Simulation summary

Sr3YRhO6 (space group R-3c), neutral point defect V_{O}, O-rich regime; r²SCAN; defect formation energy 4.7 eV
NbRh (space group Pmma), neutral Rh vacancy, site 2f at 0.25 0.5 0.53, Rh-rich; r²SCAN; defect formation energy 2.9 eV